DFT results

PBEsol on r2SCAN+rVV10 geometries predicts that a free-standing (100) film of 6 cation layers cut from polar orthorhombic (Pca21) ZrO2 (polar axis c, 1×2 cell, bare, doped with 1 Hf for Zr per 51 Å² cell, dopants in the second cation layer) (remark: not checked against measurements; the doped film is only metastable) has a solution energy (taking up monoclinic HfO2 and giving off monoclinic ZrO2) of 0.033 eV per Hf and a doping-induced change in the vacuum level difference (dopant-side surface minus opposite surface) of -0.02 eV.